{"formula": "indium phosphide", "sg": "F-43m", "case": "periodically ordered alloy containing 1 Sb_P per 8 P lattice sites, neutral In8P7Sb cell of symmetry F-43m, in tension along [111], other stresses relaxed", "xc": "PBEsol", "true tensile stress (at 20% tensile strain) [GPa]": 7.98}